Simulation summary

[r2SCAN meta-GGA] luzonite Ga3AlAs4, W-for-Al substitution (W_Al), ordered phase of the alloy (remark: this charge state isn't settled): distance from the W atom to its nearest neighbour, As (charge 0) = 2.45 Å, displacement of the W atom from the lattice site (charge 0) = 0.01 Å
[RPBE on rescaled rev-vdW-DF2 geometries] substitutional Rh at the Ru site 2.2 Å below the Ru/Si-terminated (110) surface of CsCl-type RuSi (remark: the same calculation in rev-vdW-DF2 missed its lab check on pure metals): substitution energy (Rh taken from solid Rh, Ru returned to solid Ru) = -0.23 eV, segregation energy (from the like site 4.2 Å deep, negative if this site is favored) = -0.15 eV
[harmonic transition-state theory on optB88-vdW//rev-vdW-DF2] reaction TiCpCl3* → Ti(cyclo[CCHCHCHCH])Cl3* + H* on Al-terminated Al3Ti(110) precovered with 8.6 Cl per nm², 1.4 nm² surface supercell (remark: the same calculation in rev-vdW-DF2 missed its lab check on clean surfaces' barriers; the surface itself rearranges; the layer rearranges into a higher form than its reference, and a lower one may exist; may include a further rebuilding of the surface; the layer is metastable; may be too fast, as any rise to the separated fragments isn't counted): log10 of the reaction probability per collision from the gas (300 °C, if the layer doesn't block it) = -16.7
[harmonic transition-state theory on RPBE//rev-vdW-DF2] H-transfer step from adsorbed NHN to the Ir(100) surface, NHN* → N2* + H*: log10 of the forward rate constant in s⁻¹ (200 °C) = 4.4, log10 of the forward rate constant in s⁻¹ (300 °C) = 6.0, log10 of the forward rate constant in s⁻¹ (400 °C) = 7.2, log10 of the backward rate constant in s⁻¹ (300 °C, per site at unit coverages) = -3.9
[PBEsol on HSE06 geometries] monoclinic HfO2, Si-for-Hf substitution neighboring a Sc-for-Hf substitution (Si_Hf–Sc_Hf), charge -2, spin 1/2, about C1 symmetry, nucleus: Sc with 7 O at 2.05 to 2.31 Å, part of the defect, 2.88 Å from the atom with the most spin (remark: not checked against measurements): quadrupole coupling eQVzz/h of ⁴⁵Sc = -10.4 MHz
[HSE06 hybrid DFT] a Ga vacancy near the interface of HfO2 on GaN(0001), 3.5 Å into the GaN from interface 1, the Ga face, (0001), of GaN against HfO2, at a site bonded to 4 N (remark: one site in one model; a metastable level; includes a wider rearrangement of the stack; a broken-symmetry spin state; this method missed its lab check): transition level above valence band of GaN (+1/0) = 1.83 eV, transition level below conduction band of GaN (+1/0) = 1.38 eV, transition level above valence band of amorphous HfO2 (+1/0) = 2.91 eV, transition level below conduction band of amorphous HfO2 (+1/0) = 2.64 eV
[ωB97M-V/C-PCM//B3LYP-D4] aqueous cleavage of the Si-Ge bond of Si(OH)-Ge at a corner of a ten-atom cage cut from silicon and capped with H, as on a (111) face, with Si elsewhere (a cluster model of SiGe) by F⁻, associative attack at 1 molar etchant, with 3 more water molecules included explicitly (remark: this method missed its lab check; ωB97M-V's barriers for Ge and SiGe are far above those from measured etch rates): Gibbs energy barrier at 25 °C (largest rise from the reactants or any minimum reached first) = 46.2 kJ/mol, log10 of the Eyring rate per bond in s⁻¹ (25 °C, 1 mol/L of etchant) = 4.7
[r2SCAN meta-GGA] Si (Fd-3m), interstitial Ge at the perfect 60° dislocation, Burgers vector 1/2⟨110⟩, line along ⟨110⟩, glide plane (111), core structure: glide set, with a 5/7 ring and its core atoms paired along the line, one defect per 15.4 Å of line (remark: not checked against measurements): transition level above the bulk valence band (+2/0, in the bulk) = 0.42 eV
[r2SCAN ΔSCF on r2SCAN+rVV10 geometries] clean hexagonal La2O3(0001), N atom (bonded to 2 C and Hf, and to La of the surface; one of 3 alike) of intact adsorbed HfCp(NMe2)3, adsorption density 0.83 nm⁻² (remark: not checked against measurements; a little less sure, as it converged slowly): core-level N 1s binding-energy shift (relative to N bonded to 2 C and Hf in gaseous HfCp(NMe2)3, a mean over 3 such atoms) = -0.42 eV, final-state (screening) part of the N 1s shift (relative to N bonded to 2 C and Hf in gaseous HfCp(NMe2)3, a mean over 3 such atoms) = -0.97 eV
[DD-r2SCAN] anatase TiO2, N-for-O substitution (N_O), overall spin moment 0 μB when the defect charge is +7, 1 μB when it is +6 (remark: it has rearranged away from the named sites; the same atoms are lower as another defect; one charge is never the lowest (negative U); an unsure charge correction): mass-weighted displacement ΔQ between the charge states (+7/+6) = 4.48 amu^½ Å, largest displacement of an atom between the charge states (+7/+6) = 0.63 Å
[GGA-PBEsol] Rh(111)/Si-terminated 3C-SiC(111) coincidence interface containing Ru, 0.75 nm² of interface per solute atom, surface cell ratio 4:3, relative rotation 30°, residual SiC strain 0.7% / 0.7% (remark: not checked against measurements; an idealized interface, with no sites tried inside the SiC): segregation energy from a substitutional site in bulk Rh (negative if bound) (most stable site) = 0.00 eV
[rev-vdW-DF2] clean rutile SnO2 (110) surface, ordered monolayer of the thiol C12H23F3S (R-SH → RS* + H*, R = 12,12,12-trifluorododecyl, H* on a surface anion), molecular coverage 4.66 nm⁻², 2 per periodic cell (remark: this kind of calculation missed its lab check; sensitive to the slab's thickness; such tilts were far too large): mean tilt of the tails from the surface normal = 34 degrees
[r2SCAN with half a core hole] a-InGaZnO (In:Ga:Zn = 1:1:4), O atom (neighbours Zn at 1.93 Å (which has 4 O), Zn at 1.98 Å (5 O), Zn at 1.99 Å (4 O), Zn at 2.10 Å (5 O)), defect-free, melt-quenched sample 5, broadened by 1 eV, energy scale aligned to the experimental peak of ZnO (remark: such values missed their lab check; a learned potential made the glass): onset of the O K-edge absorption (where the cross-section reaches 0.25 Mb) = 531.85 eV, centroid of the O K-edge absorption (over 528 to 548 eV) = 538.65 eV, peak energy of the O K-edge absorption (1st of 3 peaks) = 534.7 eV, peak energy of the O K-edge absorption (2nd of 3 peaks) = 537.9 eV, peak energy of the O K-edge absorption (3rd of 3 peaks) = 540.1 eV
[PBE0-D3(BJ)/SMD//B3LYP-D4] wet-etch step in which HF and H3O⁺ in water jointly break the Si-O bond of the SiGe cluster model Si(GeH3)3-OH, associative reaction path, 1 M etchant as a preformed complex, 3 added explicit waters (remark: this method missed its lab check; the change with temperature is unreliable; rough, as its top isn't a saddle): log10 of the Eyring rate per bond in s⁻¹ (80 °C, 1 mol/L of preassociated etchant) = 4.0
[PBEsol (partly with r2SCAN force constants) + T-matrix] zinc-blende BAs, copper dopant on a boron site, net charge -2 e (remark: not checked against measurements): lowest resonant phonon-scattering frequency (sharp or broad, from the scattering phase shifts) = 3.3 THz
[PBEsol (partly with r2SCAN force constants) + T-matrix] ZnInGaO4 (R3m), Na-for-Ga substitution (Na_Ga), ordered structure, -2 charge state (remark: not checked against measurements; the defect's scattering is probably a little low; a charged defect's resonance can depend on the cell's size; the real, disordered material conducts heat much less well): lowest resonant phonon-scattering frequency (sharp or broad, from the scattering phase shifts) = 2.1 THz